DFT results

At the r2SCAN+U+rVV10 level, Tl2CaMnBr6 (R-3) shows an energy separation to the next valence band of the same spin of 0.02 eV.